{"formula": "atomic O adsorbed on Al/Ni-terminated NiAl(110) precovered with 8.5 CO per nm²", "case": "simulation cell of 0.94 nm² in the surface plane", "xc": "RPBE//rev-vdW-DF2", "remark": "the same calculation in rev-vdW-DF2 missed its lab check on clean surfaces; the surface itself rearranges", "formation energy w.r.t. H₂O(g) + H₂(g) [eV]": -0.36, "adsorption energy relative to that on the clean surface (positive = destabilized) [eV]": -0.01}
{"formula": "CHCHCHCCH adsorbed on Cu(111)", "xc": "optB88-vdW//rev-vdW-DF2", "remark": "the same calculation in rev-vdW-DF2 missed its lab check", "formation energy w.r.t. CH₄(g) + H₂(g) [eV]": 7.38}
{"formula": "CHCHCHCHCH/Mo(110)", "xc": "rev-vdW-DF2", "remark": "this method missed its lab check", "formation energy w.r.t. CH₄(g) + H₂(g) [eV]": 2.97}
{"formula": "CH₂CH(O)CHCH/Ir(111)", "xc": "r2SCAN+rVV10//rev-vdW-DF2", "remark": "the same calculation in rev-vdW-DF2 missed its lab check", "E_f [CH₄(g)/H₂O(g)/H₂(g) reference] [eV]": 3.98}
{"formula": "Mo(NH₂)(HI)* on the Mo/N-terminated β-Mo₂N(001) surface", "xc": "RPBE//rev-vdW-DF2", "remark": "the same calculation in rev-vdW-DF2 missed its lab check", "formation energy ΔE_f with respect to solid molybdenum and gaseous HI, NH₃ and H₂ [eV]": 0.57}
{"formula": "self-trapped holes (a peroxide at charge +2) in amorphous In-Ga-Zn oxide (In:Ga:Zn = 1:3:2)", "case": "on atoms within a few Å of an O site at the top of the valence band, originally bonded to Zn at 1.89 Å, Zn at 1.98 Å, In at 2.04 Å, Fermi level at the conduction band minimum, against the perfect film", "xc": "r2SCAN", "remark": "a learned potential made the glass; not checked against measurements, and a related check on crystals missed; a single hole may be bound too weakly; one site in one model", "ΔE_f (charge +1) [eV]": 1.54}
{"formula": "SiCl₂F adsorbed on Si-terminated t-WSi₂(112)", "xc": "optB88-vdW//rev-vdW-DF2", "remark": "the same calculation in rev-vdW-DF2 missed its lab check; some starts fell apart, so it may be short-lived", "formation energy ΔE_f with respect to gaseous HF, SiH₄, HCl and H₂ [eV]": -4.06}
{"formula": "a-In-Zn-O (In:Zn = 1:3) containing an O_i defect", "case": "at a site where it rests at charge 0 as a peroxide ion, with O bonded to Zn at 2.07 Å, In at 2.28 Å, In at 2.41 Å, and O bonded to Zn at 2.05 Å, Zn at 2.10 Å, In at 2.22 Å, Fermi level at the conduction band minimum, against ½O2", "xc": "HISS", "remark": "a learned potential made the glass; not checked against measurements, and a related check on crystals missed; one site in one model; includes a lasting rearrangement of the glass", "ΔE_f (charge 0) [eV]": 0.74}
{"formula": "chlorine incorporated in place of oxygen in an amorphous Ga-Zn-O network (Ga-to-Zn ratio of 1 to 5)", "case": "E_F = E_C, relative to ½Cl₂ and ½O₂, O site with Zn neighbors at 1.90, 1.95, 1.99 and 2.06 Å in the pristine host", "xc": "HSE06", "remark": "a learned potential made the glass; not checked against measurements; one site in one model", "ΔE_f (charge +1) [eV]": 1.76}
{"formula": "a-In-Ga-O (In:Ga = 1:1) containing an O_i defect", "case": "at a site where it rests at charge 0 as a peroxide ion, with O bonded to Ga at 1.93 Å, Ga at 1.94 Å, and O bonded to Ga at 1.98 Å, In at 2.15 Å, Fermi level at the conduction band minimum, against ½O2", "xc": "HISS", "remark": "a learned potential made the glass; not checked against measurements, and a related check on crystals missed; one site in one model", "ΔE_f (charge 0) [eV]": 1.21}
{"formula": "Ni(CH2CHCH2)Cp adsorbed on Ni-terminated δ-Ni2Si(100) (axes b < a < c)", "xc": "RPBE//rev-vdW-DF2", "remark": "the same calculation in rev-vdW-DF2 missed its lab check", "formation energy (against Ni(CH2CHCH2)Cp(g)) [eV]": -1.29, "E_form (ref. Ni(s), CH₄(g), H₂(g)) [eV]": 9.34}
{"formula": "CoH(PF₃)₃ on the Co/Si-terminated CoSi(100) surface at an initial Si adatom coverage of 15.4 nm⁻²", "case": "simulation cell of 1.56 nm² in the surface plane", "xc": "rev-vdW-DF2", "remark": "this method missed its lab check on clean surfaces; the layer is metastable", "formation energy ΔE_f with respect to solid cobalt and gaseous HF, PH₃ and H₂ [eV]": -7.25, "adsorption energy relative to that on the clean surface (positive = destabilized) [eV]": 0.48}
{"formula": "cyclo-[CH(SiCl₂)CHCHCHCH] on Si-terminated NbSi₂(101̄2)", "xc": "r2SCAN+rVV10//rev-vdW-DF2", "remark": "the same calculation in rev-vdW-DF2 missed its lab check", "formation energy ΔE_f with respect to gaseous HCl, SiH₄, CH₄ and H₂ [eV]": 3.21}
{"formula": "a-In-Zn-O (In:Zn = 1:1) containing an O_i defect", "case": "at a site where it rests at charge 0 as a peroxide ion, with O bonded to Zn at 1.98 Å, Zn at 2.10 Å, In at 2.62 Å, and O bonded to Zn at 2.03 Å, In at 2.11 Å, Fermi level at the conduction band minimum, against ½O2", "xc": "DD-PBE0", "remark": "a learned potential made the glass; not checked against measurements, and a related check on crystals missed; one site in one model", "ΔE_f (charge 0) [eV]": 0.92, "ΔE_f (charge -2) [eV]": -0.64}
{"formula": "adsorbed CH₂NH₂ on Si–Ti-terminated C54-TiSi₂(131) (lattice constants ordered a < b < c)", "xc": "rev-vdW-DF2", "remark": "this method missed its lab check", "E_f [CH₄(g)/NH₃(g)/H₂(g) reference] [eV]": 0.03}
{"formula": "SiHF2 adsorbed on Si-terminated hexagonal MoSi2(10-11)", "xc": "RPBE//rev-vdW-DF2", "remark": "the same calculation in rev-vdW-DF2 missed its lab check; the surface itself rearranges; a pose with a barely broken bond is lower; some starts fell apart, so it may be short-lived", "E_f [HF(g)/SiH₄(g)/H₂(g) reference] [eV]": -2.09}
{"formula": "CH3CNHC adsorbed on Ru(0001)", "xc": "r2SCAN+rVV10//rev-vdW-DF2", "remark": "the same calculation in rev-vdW-DF2 missed its lab check", "E_f [CH₄(g)/NH₃(g)/H₂(g) reference] [eV]": 3.17}
{"formula": "N on O's site in amorphous In-Ga-Zn oxide (In:Ga:Zn = 2:2:1)", "case": "at an O site originally bonded to Ga at 1.83 Å, Ga at 1.87 Å, In at 2.19 Å, Fermi level at the conduction band minimum, against ½N2 and ½O2", "xc": "DD-PBE0", "remark": "a learned potential made the glass; not checked against measurements, and a related check on crystals missed; a single hole may be bound too weakly; one site in one model", "ΔE_f (charge 0) [eV]": 5.08}
{"formula": "an O vacancy near the interface of Al2O3 on Al0.25Ga0.75N(0001)", "case": "1.7 Å into the amorphous Al2O3 from interface 2, the N face, (000-1), of Al0.25Ga0.75N against Al2O3, at a site bonded to 3 Al, Fermi level at the VBM of Al0.25Ga0.75N, against O2 molecules", "xc": "HSE06", "remark": "one site in one model; a lower structure may be missing; not checked against measurements", "ΔE_f, charge state +2 [eV]": 1.19}
{"formula": "a-Ga₂O₃ + 1 H2O (incorporated molecularly or as 2 OH)", "case": "at a site beside a void where it rests at charge 0 as two hydroxyls, with O bonded to Ga at 1.90 Å, Ga at 1.92 Å, and O bonded to Ga at 1.87 Å, Ga at 2.25 Å, Fermi level at the conduction band minimum, against water vapour", "xc": "HSE06", "remark": "a learned potential made the glass; not checked against measurements, and a related check on crystals missed; without dispersion; one site in one model", "ΔE_f (charge 0) [eV]": -1.10}
{"formula": "interstitial H in amorphous In-Ga-Zn oxide (In:Ga:Zn = 3:2:1)", "case": "mean over sites, Fermi level at the conduction band minimum, against ½H2", "xc": "HSE06 (relaxed in HSE06)", "remark": "a learned potential made the glass; not checked against measurements; some of its traps are shallow in r2SCAN, and may ionise in a larger cell", "ΔE_f (charge -1) [eV]": 0.70}
{"formula": "interstitial molecular O₂ in amorphous indium zinc oxide (In:Zn = 2:1)", "case": "at a site beside a void where it rests at charge 0 as a triplet O2 molecule, with O bonded to Zn at 2.20 Å, and O bonded to Zn at 2.22 Å, Fermi level at the conduction band minimum, against O2 gas", "xc": "HSE06", "remark": "a learned potential made the glass; not checked against measurements, and a related check on crystals missed; without dispersion; one site in one model", "ΔE_f (charge 0) [eV]": 1.47, "ΔE_f (charge -2) [eV]": -0.06}
{"formula": "Ta(NH₂)F_ad on N-term. ε-TaN(101̄1)", "xc": "rev-vdW-DF2", "remark": "this method missed its lab check", "formation energy ΔE_f with respect to solid tantalum and gaseous HF, NH₃ and H₂ [eV]": -3.32}
{"formula": "interstitial molecular O₂ in amorphous indium gallium oxide (In:Ga = 1:2)", "case": "next to a void, where at charge 0 it settles as triplet-state O₂, both O atoms lacking metal bonds, Fermi level at the bottom of the conduction band, O₂ gas as the reference state", "xc": "r2SCAN", "remark": "a learned potential made the glass; not checked against measurements, and a related check on crystals missed; without dispersion; one site in one model; includes a lasting rearrangement of the glass", "ΔE_f (charge -2) [eV]": -0.69}